DFT results

r2SCAN run on titanium substituted for silicon at the (113) twin boundary in C54-structured TiSi2, substituting on the most compressed Si site, one antisite atom per 0.72 nm², with a the shortest axis and c the longest (remark: not checked against measurements; the antisite atom relaxes over 1 Å off that site) finished: segregation energy from a substitutional site in bulk TiSi2 (negative if bound) = 0.42 eV